First-principles data

Compound  System  Method  Remark  Transition level above valence band of amorphous In2O3 (+5/+4) [eV]
oxygen-vacancy–nitrogen complex near the interface of an amorphous HfO$_2$ film on amorphous In$_2$O$_3$  depth in a-HfO$_2$ = 2.0 Å, relative to interface 1  TASK  one site in one model; the passivant doesn't stay bonded at the defect; the defect moves or rebonds away from this site; includes a wider rearrangement of the stack; the same calculation in HSE06 missed its lab check  0.54